DFT results

[derived from a calculation of effective masses (r2SCAN on HSE06+D3's structure, without spin-orbit coupling)] Te2IBr (C2/m): r2SCAN-calculated electron vs. hole anisotropy contrast = 14.4
[derived from a calculation of effective masses (r2SCAN on HSE06+D3's structure, without spin-orbit coupling)] CuGe2P3 (Cmc2_1): r2SCAN-calculated electron vs. hole anisotropy contrast = 3.4